Relaxed structures from a DFT study of a regular N atom near the interface of nitrided SiO2 on the polar faces of 4H-SiC

They can include metastable forms and reference structures, such as a clean host or a free molecule. Learned potentials proposed many of the starting structures, and made any amorphous part.

A reaction's end (C83H4N13O62Si122, charge +1), relaxed in r2SCAN:
284
Lattice="11.0972 0 0 -0.4268 11.089 0 -0.4669 -0.38 26.8402" pbc="T T T"
C 7.986 0.701 0.545
C 2.027 2.058 0.715
C 3.287 7.288 0.696
C 0.21 7.947 0.688
C 10.13 2.939 0.798
C 6.342 6.514 0.756
N 5.005 1.376 0.926
C 1.216 5.057 0.866
N 8.375 8.785 0.89
N 5.406 9.565 0.869
N 2.45 10.248 0.944
N 10.544 10.97 0.9
N 7.095 3.606 0.974
N 4.194 4.283 0.976
N 9.251 5.823 1.01
Si 9.729 1.134 1.306
Si 6.681 1.901 1.349
Si 5.029 7.851 1.278
Si 1.994 8.549 1.332
Si 10.047 9.287 1.294
Si 7.104 10.007 1.252
Si 1.577 0.323 1.358
Si 3.757 2.587 1.36
Si 0.764 3.33 1.424
Si 8.777 4.134 1.43
Si 5.843 4.776 1.434
Si 2.945 5.514 1.425
Si 8.05 7.075 1.403
Si 4.139 10.756 1.359
Si -0.157 6.248 1.466
C 9.684 1.132 3.215
C 6.71 1.855 3.244
C 4.994 7.771 3.2
C 1.993 8.495 3.232
C 10.126 9.237 3.212
C 7.129 10.027 3.187
C 1.578 0.376 3.252
C 3.713 2.59 3.261
C 0.746 3.332 3.295
C 8.832 4.086 3.301
C 5.856 4.827 3.304
C 2.883 5.562 3.297
C -0.118 6.285 3.32
C 7.981 7.055 3.281
C 4.142 10.731 3.251
Si 8.838 10.485 3.842
Si 6.277 0.138 3.874
Si 3.287 0.868 3.888
Si 0.3 1.603 3.882
Si 8.407 2.351 3.886
Si 5.426 3.088 3.896
Si 2.454 3.827 3.911
Si 10.548 4.559 3.92
Si 7.557 5.327 3.919
Si 4.584 6.061 3.903
Si 1.592 6.784 3.906
Si 9.691 7.536 3.903
Si 6.7 8.295 3.857
Si 3.711 9.004 3.861
Si 0.723 9.736 3.871
C 6.276 0.136 5.781
C 3.29 0.871 5.788
C 0.3 1.605 5.78
C 8.412 2.349 5.785
C 5.432 3.091 5.79
C 2.447 3.832 5.801
C 10.549 4.566 5.805
C 7.558 5.322 5.805
C 4.58 6.061 5.797
C 1.588 6.788 5.802
C 9.69 7.533 5.796
C 6.695 8.279 5.772
C 3.712 9.001 5.775
C 0.728 9.733 5.776
C 8.837 10.477 5.755
Si 1.582 0.368 6.392
Si 9.689 1.107 6.387
Si 6.707 1.858 6.408
Si 3.728 2.598 6.405
Si 0.736 3.333 6.404
Si 8.833 4.082 6.401
Si 5.852 4.822 6.415
Si 2.876 5.561 6.412
Si -0.127 6.301 6.408
Si 7.979 7.047 6.412
Si 4.994 7.782 6.412
Si 2.009 8.51 6.417
Si 10.118 9.255 6.405
Si 7.129 9.996 6.398
Si 4.142 10.727 6.404
C 1.584 0.363 8.28
C 9.689 1.103 8.274
C 6.705 1.862 8.306
C 3.732 2.602 8.293
C 0.736 3.335 8.296
C 8.828 4.088 8.281
C 5.848 4.82 8.314
C 2.878 5.559 8.303
C -0.13 6.305 8.295
C 7.982 7.043 8.313
C 4.992 7.776 8.314
C 2.007 8.508 8.326
C 10.12 9.257 8.306
C 7.127 9.992 8.299
C 4.14 10.726 8.309
Si -0.118 -0.108 8.926
Si 7.983 0.628 8.924
Si 4.997 1.365 8.931
Si 2.033 2.076 8.882
Si 10.092 2.836 8.861
Si 7.132 3.592 8.93
Si 4.147 4.324 8.941
Si 1.164 5.091 8.892
Si 9.268 5.804 8.929
Si 6.274 6.546 8.94
Si 0.292 8.02 8.949
Si 8.412 8.771 8.934
Si 5.421 9.495 8.938
Si 2.431 10.234 8.946
Si 3.289 7.277 8.956
C 10.085 2.834 10.719
C -0.113 -0.099 10.839
C 7.98 0.635 10.827
C 4.99 1.366 10.837
C 2.042 2.066 10.755
C 7.139 3.599 10.834
C 1.168 5.097 10.772
C 9.275 5.801 10.841
C 6.278 6.547 10.844
C 8.414 8.781 10.835
C 5.414 9.488 10.845
C 4.152 4.322 10.869
C 3.282 7.264 10.886
C 0.28 8.015 10.868
C 2.425 10.228 10.865
Si 0.728 3.324 11.15
Si 9.697 1.138 11.419
Si 6.697 1.876 11.44
Si 8.866 4.065 11.437
Si 7.994 7.051 11.439
Si 1.586 0.386 11.492
Si 3.702 2.593 11.45
Si 5.875 4.827 11.478
Si 2.853 5.524 11.472
Si -0.121 6.277 11.493
Si 4.997 7.76 11.49
Si 1.982 8.5 11.488
Si 10.116 9.28 11.477
Si 7.119 10.002 11.451
Si 4.14 10.726 11.457
C 0.701 3.304 12.886
C 9.69 1.159 13.324
C 6.671 1.895 13.314
C 8.005 7.064 13.308
C 7.11 10.023 13.342
C 3.688 2.594 13.381
C 8.905 4.049 13.366
C 5.916 4.843 13.4
C 2.886 5.662 13.444
C 5 7.767 13.419
C 1.966 8.517 13.376
C 10.111 9.314 13.392
C 4.141 10.714 13.354
C 1.581 0.415 13.497
C -0.119 6.246 13.463
Si 0.284 1.773 13.892
Si 8.389 2.362 13.934
Si -0.385 4.377 13.923
Si 7.678 5.338 13.936
Si 3.689 8.998 13.942
Si 6.256 0.17 13.957
Si 3.338 0.853 14.021
Si 5.428 3.142 14.01
Si 2.118 3.424 13.96
Si 9.675 7.589 13.972
Si 6.724 8.29 13.982
Si 8.794 10.546 13.953
Si 4.653 6.045 14.073
Si 1.54 6.816 14.106
Si 0.709 9.752 14.084
H 2.812 4.953 14.329
C 0.668 3.192 15.234
O 7.965 5.458 15.549
H 6.728 8.276 15.463
O 3.638 0.973 15.641
O 8.389 2.192 15.571
O 3.491 8.956 15.563
O 8.554 10.743 15.587
N 6.299 0.418 15.699
O 4.566 5.696 15.695
N 9.507 7.787 15.68
N 5.37 3.116 15.761
N 0.736 9.441 15.829
N 1.643 6.816 15.874
Si 7.923 0.756 16.212
Si 5.059 1.472 16.312
H 0.672 3.136 16.321
Si 2.139 8.463 16.321
Si 8.998 6.328 16.447
O 10.379 5.453 16.689
Si -0.627 8.794 16.716
Si 5.025 4.511 16.752
Si 0.618 6.274 17.198
O 6.14 5.189 17.715
O 0.031 7.7 17.732
O 7.914 0.875 17.786
O 3.92 3.948 17.836
O 8.242 6.775 17.77
O 2.597 8.445 17.841
O 9.754 9.708 17.836
O 4.907 1.534 17.922
Si 6.889 6.361 18.544
O 1.17 5.671 18.615
O 5.971 7.688 18.694
O 0.298 0.655 18.822
Si 3.999 2.609 18.773
O 2.518 2.006 18.975
Si 10.018 10.486 19.23
Si 7.626 0.397 19.3
O 6.036 10.349 19.337
Si 2.478 8.869 19.387
O 2.095 10.439 19.395
Si 1.73 0.753 19.585
O 9.014 -0.221 19.803
Si 5.549 8.843 19.757
O 7.445 5.811 19.946
Si 0.691 6.383 20.044
O 3.959 8.776 20.008
O 7.414 1.751 20.147
O 10.15 6.221 20.12
O 1.437 7.845 20.102
O 4.636 2.831 20.227
O -0.367 9.816 20.559
Si 8.815 5.527 20.768
O 8.937 3.9 20.88
O 1.41 0.878 21.18
O 6.245 8.444 21.15
Si 7.925 2.719 21.358
O 1.203 5.653 21.397
Si 5.134 2.627 21.754
Si 0.212 10.677 21.837
O 6.554 3.394 21.919
O 5.44 1.081 22.151
O 8.579 6.157 22.226
O 7.592 10.432 22.161
O 8.659 1.838 22.506
Si 6.608 9.209 22.513
O 10.525 0.036 22.779
O 3.985 3.126 22.757
O 1.271 9.907 22.792
Si 8.971 0.327 23.008
Si 1.299 5.783 23.005
O 5.303 9.812 23.243
O 2.353 6.924 23.445
Si 5.278 0.242 23.529
Si 7.731 6.619 23.502
O 7.338 8.173 23.469
O 1.833 4.374 23.557
O 6.399 5.711 23.665
O -0.096 6.13 23.732
O 3.717 0.234 23.863
Si 3.187 3.664 24.046
Si 2.04 10.36 24.155
O 8.621 0.008 24.573
O 4.594 7.321 24.703
O 6.139 0.868 24.773
O 4.204 4.682 24.787
Si 5.301 5.863 24.831
O 8.638 6.535 24.817
Si 2.997 7.527 24.791
O 2.579 9.063 24.93
O 1.506 0.13 25.122
O 2.652 2.534 25.074
Si 10.129 6.051 25.094
O -0.054 2.157 25.206
O 8.268 2.367 25.349
Si 7.599 0.866 25.51
O 9.984 4.468 25.461
Si 1.424 1.651 25.677
Si 9.734 2.91 25.817
O 2.526 6.704 26.12
O -0.283 7.143 26.12
O 6.138 5.861 26.209
H 0.793 4.683 26.616

A reaction's end (C83H4N13O62Si122, charge +1), relaxed in HSE06:
284
Lattice="11.0972 0 0 -0.4268 11.089 0 -0.4669 -0.38 26.8402" pbc="T T T"
C 7.991 0.698 0.561
C 2.033 2.058 0.732
C 3.289 7.29 0.706
C 0.206 7.942 0.696
C 10.132 2.937 0.821
C 6.339 6.515 0.766
C 1.216 5.056 0.887
N 8.375 8.784 0.914
N 5.407 9.563 0.895
N 10.546 10.967 0.922
N 5.008 1.374 0.951
N 7.097 3.605 0.997
N 4.196 4.281 1
N 9.249 5.821 1.035
N 2.452 10.246 0.967
Si 9.732 1.131 1.325
Si 5.028 7.851 1.303
Si 1.993 8.547 1.348
Si 10.048 9.284 1.313
Si 7.105 10.005 1.273
Si 1.579 0.321 1.376
Si 6.684 1.899 1.368
Si 3.761 2.586 1.382
Si 0.768 3.329 1.442
Si 2.948 5.514 1.443
Si 8.047 7.074 1.421
Si 4.141 10.755 1.383
Si 8.777 4.133 1.451
Si 5.844 4.775 1.454
Si -0.16 6.246 1.485
C 9.685 1.13 3.23
C 4.994 7.77 3.217
C 1.993 8.493 3.246
C 10.127 9.234 3.227
C 7.13 10.026 3.203
C 1.579 0.375 3.267
C 6.712 1.853 3.26
C 3.714 2.588 3.278
C 0.748 3.33 3.311
C 8.832 4.084 3.319
C 5.857 4.826 3.321
C 2.883 5.562 3.312
C -0.119 6.284 3.337
C 7.979 7.054 3.297
C 4.143 10.73 3.27
Si 6.277 0.137 3.888
Si 3.288 0.866 3.902
Si 0.301 1.601 3.894
Si 8.408 2.349 3.899
Si 5.428 3.086 3.907
Si 2.455 3.826 3.923
Si 10.549 4.557 3.933
Si 7.558 5.326 3.932
Si 4.584 6.06 3.916
Si 1.592 6.783 3.919
Si 9.69 7.535 3.915
Si 6.698 8.295 3.871
Si 3.71 9.002 3.874
Si 0.723 9.735 3.883
Si 8.839 10.482 3.854
C 6.276 0.134 5.791
C 3.29 0.87 5.798
C 0.3 1.603 5.789
C 8.412 2.347 5.793
C 5.433 3.09 5.798
C 2.448 3.831 5.81
C 10.55 4.565 5.814
C 7.557 5.321 5.814
C 4.58 6.06 5.806
C 1.588 6.787 5.811
C 9.688 7.532 5.804
C 6.694 8.278 5.782
C 3.711 8.999 5.785
C 0.728 9.731 5.784
C 8.837 10.475 5.763
Si 1.582 0.366 6.397
Si 9.689 1.105 6.392
Si 6.707 1.856 6.414
Si 3.728 2.596 6.41
Si 0.736 3.331 6.409
Si 8.833 4.08 6.405
Si 5.852 4.82 6.421
Si 2.876 5.559 6.417
Si -0.127 6.3 6.412
Si 7.978 7.047 6.418
Si 4.993 7.78 6.42
Si 2.009 8.508 6.425
Si 10.118 9.254 6.41
Si 7.129 9.995 6.404
Si 4.141 10.725 6.411
C 1.584 0.36 8.282
C 9.688 1.1 8.275
C 6.705 1.861 8.308
C 3.733 2.6 8.295
C 0.736 3.333 8.299
C 8.826 4.087 8.282
C 5.848 4.819 8.316
C 2.878 5.558 8.305
C -0.131 6.304 8.296
C 7.981 7.042 8.316
C 4.99 7.774 8.319
C 2.007 8.505 8.331
C 10.119 9.256 8.309
C 7.126 9.991 8.302
C 4.139 10.724 8.312
Si -0.118 -0.11 8.926
Si 7.983 0.626 8.924
Si 4.997 1.362 8.93
Si 2.034 2.073 8.879
Si 10.088 2.834 8.856
Si 7.131 3.59 8.929
Si 4.146 4.322 8.941
Si 1.164 5.092 8.888
Si 9.268 5.802 8.928
Si 6.274 6.545 8.94
Si 0.291 8.019 8.949
Si 8.412 8.771 8.934
Si 5.42 9.493 8.939
Si 2.43 10.232 8.947
Si 3.288 7.273 8.959
C 2.043 2.063 10.747
C 10.079 2.832 10.709
C -0.113 -0.099 10.835
C 7.98 0.633 10.823
C 4.991 1.363 10.831
C 7.138 3.598 10.828
C 1.167 5.098 10.765
C 9.274 5.799 10.835
C 6.277 6.546 10.84
C 8.413 8.781 10.831
C 5.411 9.484 10.842
C 4.153 4.32 10.865
C 3.279 7.257 10.888
C 0.278 8.015 10.863
C 2.423 10.226 10.862
Si 0.724 3.322 11.123
Si 9.697 1.137 11.413
Si 6.697 1.875 11.43
Si 3.704 2.59 11.441
Si 8.865 4.063 11.428
Si 7.993 7.051 11.429
Si 7.117 10.001 11.443
Si 1.585 0.387 11.488
Si 5.875 4.825 11.471
Si 2.85 5.515 11.466
Si -0.123 6.277 11.486
Si 4.995 7.757 11.486
Si 1.98 8.498 11.481
Si 10.114 9.28 11.47
Si 4.139 10.724 11.45
C 0.696 3.308 12.855
C 9.694 1.162 13.314
C 6.67 1.896 13.302
C 8.003 7.066 13.295
C 7.107 10.024 13.33
C 4.137 10.714 13.343
C 3.688 2.602 13.363
C 8.905 4.049 13.352
C 5.918 4.843 13.389
C -0.124 6.247 13.449
C 4.995 7.762 13.411
C 1.963 8.512 13.366
C 10.108 9.317 13.381
C 1.581 0.419 13.484
C 2.869 5.625 13.456
Si 6.253 0.172 13.942
Si 0.292 1.786 13.871
Si 8.39 2.361 13.919
Si 2.127 3.471 13.906
Si -0.385 4.377 13.901
Si 7.682 5.34 13.92
Si 3.684 8.997 13.93
Si 8.791 10.551 13.94
Si 3.336 0.863 14.004
Si 5.426 3.142 13.996
Si 9.674 7.591 13.958
Si 6.722 8.29 13.967
Si 4.652 6.037 14.061
Si 1.532 6.812 14.097
Si 0.707 9.753 14.068
H 2.828 4.99 14.396
C 0.684 3.216 15.191
H 6.729 8.278 15.447
O 7.974 5.462 15.529
O 3.483 8.951 15.548
O 3.638 0.981 15.619
O 8.386 2.193 15.553
O 8.544 10.747 15.57
N 6.295 0.425 15.68
N 5.367 3.118 15.746
O 4.564 5.686 15.682
N 9.508 7.789 15.665
N 0.734 9.438 15.807
N 1.636 6.814 15.862
Si 7.917 0.761 16.191
Si 5.055 1.477 16.292
H 0.693 3.166 16.276
Si 2.13 8.461 16.3
Si 9.001 6.331 16.431
Si 5.028 4.508 16.742
O 10.379 5.456 16.674
Si -0.623 8.794 16.698
Si 0.612 6.276 17.188
O 6.141 5.195 17.698
O 8.239 6.775 17.748
O 0.027 7.7 17.714
O 7.906 0.878 17.764
O 3.934 3.946 17.835
O 2.581 8.454 17.82
O 9.782 9.718 17.821
O 4.901 1.534 17.901
Si 6.893 6.36 18.531
O 1.16 5.675 18.606
O 5.977 7.683 18.693
O 0.292 0.67 18.819
Si 3.999 2.6 18.761
O 2.517 2.001 18.95
Si 10.022 10.494 19.219
Si 7.623 0.389 19.273
O 6.033 10.344 19.308
Si 2.47 8.872 19.365
O 2.081 10.439 19.383
Si 1.727 0.757 19.572
Si 5.543 8.846 19.741
O 9.006 -0.238 19.768
O 7.455 5.811 19.929
Si 0.687 6.386 20.037
O 3.953 8.778 19.975
O 7.415 1.734 20.131
O 10.15 6.211 20.121
O 1.43 7.849 20.08
O 4.621 2.799 20.224
O -0.368 9.843 20.559
Si 8.815 5.511 20.758
O 8.93 3.885 20.853
O 6.225 8.467 21.143
O 1.419 0.893 21.166
Si 7.918 2.708 21.337
O 1.199 5.676 21.4
Si 5.13 2.619 21.748
Si 0.214 10.705 21.832
O 6.548 3.391 21.885
O 5.446 1.083 22.171
O 8.573 6.116 22.223
O 7.625 10.416 22.156
O 8.637 1.837 22.497
Si 6.623 9.21 22.504
O 10.531 0.076 22.773
O 3.993 3.125 22.757
O 1.267 9.94 22.795
Si 8.973 0.335 23.004
Si 1.298 5.781 23.007
O 5.34 9.822 23.259
O 7.351 8.153 23.436
Si 5.294 0.243 23.546
O 1.843 4.369 23.531
Si 7.737 6.602 23.496
O 2.343 6.92 23.463
O 6.404 5.706 23.688
O -0.089 6.111 23.754
O 3.735 0.219 23.879
Si 3.191 3.666 24.039
Si 2.041 10.368 24.161
O 8.621 0.016 24.568
O 4.587 7.321 24.694
O 6.147 0.87 24.793
O 4.199 4.687 24.782
Si 5.295 5.868 24.839
O 8.646 6.536 24.809
Si 2.993 7.529 24.801
O 2.561 9.06 24.927
O 1.519 0.144 25.132
O 2.651 2.546 25.076
Si 10.13 6.048 25.111
O -0.044 2.17 25.233
O 8.281 2.362 25.37
Si 7.608 0.864 25.522
O 9.98 4.472 25.493
Si 1.433 1.661 25.691
Si 9.74 2.912 25.843
O 2.544 6.722 26.144
O -0.294 7.136 26.146
O 6.108 5.874 26.228
H 0.788 4.683 26.638
